[Mo(NH3)(OH)(H2O)4]²⁺(aq), octahedral coordination, spin quartet
functional: B3LYP-D4/C-PCM with no outer waters
bond length from Mo to ammonia: 2.189 Å
bond length from Mo to hydroxide: 1.999 Å
shortest bond length from Mo to water: 2.159 Å
longest bond length from Mo to water: 2.226 Å

F-terminated α-Al2O3(0001) (15.3 F/nm²), ligand transfer F* + SiCl2(CH3)2 → Cl* + SiFCl(CH3)2, which hands Cl to a top Al atom (originally bonded to 3 O and 3 F), 1.37 nm² surface cell
functional: r2SCAN+rVV10
remark: this method missed its lab check on barriers; a surface atom is also pulled from its site
activation barrier (from the adsorbed state): 2.92 eV
transition-state energy (relative to the separated reactants): 2.60 eV
reverse barrier (from the adsorbed products): 1.11 eV

the gas-phase dissociation GaMe2I → GaMeI + CH3
functional: CCSD(T)//ωB97X-D3(BJ)
remark: not checked against measurements
bond dissociation energy at 0 K: 3.16 eV

an isolated pair of neutral Zn and Kr atoms, lowest electronic state found
functional: scalar-relativistic r2SCAN
energy of the next electron configuration found above the lowest (0.45 Å apart): 0.20 eV
energy of the next electron configuration found above the lowest (0.5 Å apart): 0.69 eV
energy of the next electron configuration found above the lowest (0.6 Å apart): 0.06 eV
energy of the next electron configuration found above the lowest (0.7 Å apart): 0.80 eV

neutral La atom interacting with a neutral Lu atom in vacuum, most stable electronic state found, E = 0 for the dissociated atoms
functional: scalar-relativistic Hartree-Fock
remark: not checked against measurements
interaction energy (1.5 Å apart): 42.43 eV
interaction energy (1.6 Å apart): 29.53 eV
interaction energy (1.8 Å apart): 14.47 eV
interaction energy (2 Å apart): 6.916 eV
interaction energy (2.2 Å apart): 3.235 eV
interaction energy (2.4 Å apart): 1.254 eV

perovskite LaLuO3, (001) film at +2% biaxial strain, space group P21/m, pseudocubic axes a ≤ b
functional: DFT-PBEsol
remark: not checked against measurements
lattice constant a: 4.221 Å
lattice constant b: 4.221 Å
lattice constant c: 4.075 Å
volume per formula unit: 72.56 Å³
mean bond angle at the anions that join octahedra: 142.1 degrees
largest deviation of a cell angle from 90°: 1.9 degrees

bare Ru(0001) versus amorphous Si3N4 with 4.3 NH2 and 4.3 NH per nm², initial uptake of bis(2,4-dimethylpentadienyl)ruthenium after the inhibitor (dimethylamino)trimethylsilane (100 Pa; a layer with a one-molecule gap in each cell wherever it stays), precursor at 10 Pa
functional: transition-state theory on r2SCAN+rVV10 (no better than guessing on published processes)
remark: this method missed its lab check on sticking probabilities; first steps on ideal surfaces, not a film's selectivity; one patch of a glass that a learned potential made; the slab has a lower form; this approach missed its lab check on selectivity; uptake on Ru(0001) may be too high
log10 of the uptake rate on Ru(0001) over that on Si3N4 (150 °C): 13.4
log10 of the uptake rate on Ru(0001) over that on Si3N4 (250 °C): 10.5
log10 of the uptake rate on Ru(0001) over that on Si3N4 (350 °C): 8.7

α-cristobalite SiO2(101) with 4.9 single silanols per nm², band of the bend of NH bonded to Hf and N (mixed with the Hf-N stretch of NH bonded to Hf and N; the lower in wavenumber of 2 such; one mode per cell) at the reacting site after the step O-HfCl3* + N2H4 → O-HfCl2(NHNH2)* + HCl (earlier: HfCl4 binds at O-H and loses Cl as HCl), 1.6 nm² cell
functional: rev-vdW-DF2
remark: such values missed their lab check in r2SCAN+rVV10; the product may have lower forms; less sure, as it couples to atoms that were held
harmonic wavenumber: 476 cm-1

monoclinic HfO2 in P21/c, hafnium vacancy (V_Hf), total spin moment of 0 μB in the -2 charge state and 1 μB in the -3 charge state, with a metastable structure in the -2 charge state
functional: HISS
remark: one charge is never the lowest (negative U)
mass-weighted displacement ΔQ between the charge states (-2/-3): 6.57 amu^½ Å
largest displacement of an atom between the charge states (-2/-3): 1.01 Å

p(2×2) asymmetric-dimer reconstruction of clean Si(100), Cl atom (in Cl3Hf; bonded to Hf; one of 3 alike) of the adsorbed product of the step HfCl4 → HfCl3* + Cl*, at a coverage of 0.85/nm²
functional: HSE06 ΔSCF on r2SCAN+rVV10 geometries
remark: its lab check passed, but had no case like this; the product may have lower forms
core-level Cl 2p3/2 binding energy (from the vacuum level of the adsorbate-free surface, calibrated to one measured line): 203.53 eV

a-InGaZnO (In:Ga:Zn = 1:1:2), O atom (bonded to 1 In and 3 Zn; 3.20 Å from the defect) at an O vacancy holding one H (charge +1; as H on metal; the missing O was bonded to 1 Ga and 2 Zn; nearest metals Ga at 1.8 Å, Zn at 2.0 Å, Zn at 2.5 Å, Zn at 3.5 Å and Zn at 3.7 Å)
functional: DFT-r2SCAN
remark: such values missed their lab check; a learned potential made the glass
quadrupole coupling C_Q of ¹⁷O: 1.59 MHz
field-gradient asymmetry η: 0.45

gaseous GeCl2(OH), name: dichloro(hydroxo)germanium
functional: r2SCAN-D4//ωB97X-D3(BJ)
remark: not checked against measurements
vertical ionization energy: 9.42 eV
adiabatic ionization energy: 8.35 eV
vertical electron affinity: 2.33 eV
adiabatic electron affinity: 3.38 eV
anion vertical detachment energy: 4.16 eV